* Ta3NbW2C3 in P3m1, No. 156, P3m1 configuration, 0% heteroatomic pairs: r2SCAN+SOC electronic density of states near the Fermi level (within about 0.4 eV) 0.336 states/eV per atom
* ScAuAl in P-62c, No. 190, +0.8% biaxial strain parallel to (10-10): SG4 electronic density of states near the Fermi level (within about 0.4 eV) 0.465 states/eV per atom, average in-plane normal stress (+ tensile, − compressive) 1.439 GPa
* V3Pd7 in C2/m, No. 12, magnetic ordering: ferromagnetic: LDA (VWN) electronic density of states near the Fermi level (within about 0.4 eV) 1.178 states/eV per atom, spin polarization near the Fermi level 33.88 %, largest local magnetic moment (spin contribution) 1.071 Bohr magnetons
* Cu9InSn2 in P-6m2, No. 187: DFT (LDA) electronic density of states near the Fermi level (within about 0.4 eV) 0.348 states/eV per atom
* PtBr2 in Pa-3, No. 205, constrained to the PdBr2 lattice: DFT-PBEsol electronic density of states near the Fermi level (within about 0.4 eV) 0.485 states/eV per atom, elastic constant C11 77.62 GPa, elastic constant C12 99.80 GPa, elastic constant C44 10.41 GPa
* BeIn5O8 in F-43m, No. 216: DFT-PBEsol electronic density of states near the Fermi level (within about 0.4 eV) 0.115 states/eV per atom
* C18H12CuS12 in P-1, No. 2: PBEsol+D3(BJ) electronic density of states near the Fermi level (within about 0.4 eV) 0.139 states/eV per atom
* NbCrMo2C2N2 in P-3m1, No. 164, +3% axial strain in the [11-20] direction: DFT-r2SCAN electronic density of states near the Fermi level (within about 0.4 eV) 0.405 states/eV per atom, strain-induced change in total energy 12.87 meV/atom, σ (uniaxial, tension positive) 13.69 GPa
* Rb2MnFeC6N6 in Fm-3m, No. 225, uniaxial ε_[111] = +1%, ε⊥ = 0: AM05 electronic density of states near the Fermi level (within about 0.4 eV) 0.269 states/eV per atom, spin polarization near the Fermi level -89.34 %, largest local magnetic moment (spin contribution) 0.876 Bohr magnetons
* Sr4Ir4Ga2SiGe in I4mm, No. 107: DFT-PBEsol electronic density of states near the Fermi level (within about 0.4 eV) 0.477 states/eV per atom
* Fe2Ir5Si in Pbam: DFT-PBEsol (remark: not the ground state) electronic density of states near the Fermi level (within about 0.4 eV) 1.122 states/eV per atom, spin polarization near the Fermi level -3.79 %, modulus of rigidity (Hill average) 121.3 GPa, polycrystalline Young's modulus (Hill) 314.3 GPa, largest local magnetic moment (spin contribution) 2.662 Bohr magnetons, ν_VRH 0.296
* NbVNi4 in Pmmn, No. 59: DFT-PBEsol electronic density of states near the Fermi level (within about 0.4 eV) 0.832 states/eV per atom
* TiNbCo2Cu in Cmmm, No. 65: DFT-HSE06 electronic density of states near the Fermi level (within about 0.4 eV) 0.562 states/eV per atom
* orthorhombic TiNiSi in Pnma, No. 62, uniaxial ε_[100] = +2%, ε⊥ = 0: DFT-PBEsol electronic density of states near the Fermi level (within about 0.4 eV) 0.545 states/eV per atom, strain-induced change in total energy 4.384 meV/atom, σ (uniaxial, tension positive) 5.756 GPa
* Ta11NbCr4 in Pm-3m, No. 221, +2% axial strain in the [111] direction: DFT-PBEsol electronic density of states near the Fermi level (within about 0.4 eV) 1.205 states/eV per atom, strain-induced change in total energy 2.383 meV/atom, σ (uniaxial, tension positive) 2.554 GPa
* CuPbF6 in R-3: DFT-r2SCAN electronic density of states near the Fermi level (within about 0.4 eV) 0.265 states/eV per atom, spin polarization near the Fermi level -98.17 %, largest local magnetic moment (spin contribution) 0.841 Bohr magnetons
* skutterudite LaOs4As12, -0.8% axial strain in the [111] direction: DFT-PBEsol electronic density of states near the Fermi level (within about 0.4 eV) 0.562 states/eV per atom, strain-induced change in total energy 0.707 meV/atom, σ (uniaxial, tension positive) -1.565 GPa
* Zr4VGe3 in I4/mcm, No. 140: r2SCAN+SOC electronic density of states near the Fermi level (within about 0.4 eV) 0.664 states/eV per atom
* Ta2Au9Ni in P4/mmm, No. 123: rMGGAC electronic density of states near the Fermi level (within about 0.4 eV) 1.087 states/eV per atom
* Ba2ScSnO6 in P4/mmm, No. 123, P4/mmm configuration, 33% heteroatomic pairs: DFT-HSE06 electronic density of states near the Fermi level (within about 0.4 eV) 0.587 states/eV per atom
* Ti3ZrIn2C2 in P-3m1, on the lattice of Hf3ZrIn2C2: MS-PBEl electronic density of states near the Fermi level (within about 0.4 eV) 0.386 states/eV per atom
* SnGe4C7 in P3m1, No. 156: DFT-PBEsol electronic density of states near the Fermi level (within about 0.4 eV) 0.171 states/eV per atom
* Zr2TaNi4Si4 in Imm2, No. 44: DFT-PBEsol electronic density of states near the Fermi level (within about 0.4 eV) 0.486 states/eV per atom
* Mo2AuSe4 in Fd-3m, No. 227: DFT-PBEsol (remark: not the ground state) electronic density of states near the Fermi level (within about 0.4 eV) 0.859 states/eV per atom, spin polarization near the Fermi level 32.05 %, largest local magnetic moment (spin contribution) 1.359 Bohr magnetons
* BaMn2PSb in I4mm, spins alternating (110) planes: DFT-r2SCAN electronic density of states near the Fermi level (within about 0.4 eV) 0.443 states/eV per atom, spin polarization near the Fermi level -15.20 %, largest local magnetic moment (spin contribution) 3.388 Bohr magnetons
* TiNbRh6In4 in Cmmm, No. 65: DFT-HSE06 electronic density of states near the Fermi level (within about 0.4 eV) 0.447 states/eV per atom
* pyrochlore Y2V2O7, external pressure of 4.5 GPa: DFT-PBEsol (remark: doubtful) electronic density of states near the Fermi level (within about 0.4 eV) 0.475 states/eV per atom
* AgPS in Pnma, No. 62: WC electronic density of states near the Fermi level (within about 0.4 eV) 0.069 states/eV per atom
* La3Cr2N6 in I4/mmm, spins ferromagnetic: DFT-r2SCAN electronic density of states near the Fermi level (within about 0.4 eV) 0.452 states/eV per atom, spin polarization near the Fermi level 85.64 %, largest local magnetic moment (spin contribution) 1.627 Bohr magnetons
* Ga4NbO8 in C2/m: DFT-r2SCAN electronic density of states near the Fermi level (within about 0.4 eV) 0.141 states/eV per atom
* RbRaF6 in Pm-3, No. 200: HISS (remark: doubtful: the cells may differ in a second way, such as a distortion that only some of them made, so their differences needn't come from the stated change) electronic density of states near the Fermi level (within about 0.4 eV) 0.793 states/eV per atom
* Ti6NbAl5 in Cmmm, No. 65, biaxially strained by +2.4% in the (010) plane, cell otherwise fixed: DFT-r2SCAN (remark: doubtful: the average over energy may be far from the value at the Fermi level itself, and can even change the other way) electronic density of states near the Fermi level (within about 0.4 eV) 0.824 states/eV per atom